Calculated properties

formula	symmetry	system	theory	result
hexagonal TiCoGe	P$\bar{6}$2m	-1.2% [11$\bar{2}$0] uniaxial strain	optB88-vdW	near-Fermi-level density of states (DOS, window half-width ≈ 0.2 eV) 0.851 states/eV per atom; near-E$_F$ spin polarization 9.05 %; maximum local spin moment 0.211 Bohr magnetons
MgLuAu2Zn2	P-3m1	-	HSE06	near-Fermi-level density of states (DOS, window half-width ≈ 0.2 eV) 0.343 states/eV per atom
orthorhombic Y$_3$PS$_2$	Immm	-	LDA	near-Fermi-level density of states (DOS, window half-width ≈ 0.2 eV) 0.339 states/eV per atom
monoclinic In$_3$AlNSb$_3$	Cm	-	r2SCAN	near-Fermi-level density of states (DOS, window half-width ≈ 0.2 eV) 0.298 states/eV per atom